Computed values

DFT-r2SCAN predicts that the (10-10) surface of Ca3SiO5 (space group P63mc) has an E_vac − E_VBM of 4.78 eV.

DFT-r2SCAN predicts that orthorhombic W₃MnB₄ (space group Pmm2) has a maximum local moment m_max of 2.52 μ_B, a μ0M of 0.39 T, an absolute value of the spin polarization at EF of 10 % and an energy by which FM order is favored over the best competing order of 7 meV per magnetic atom.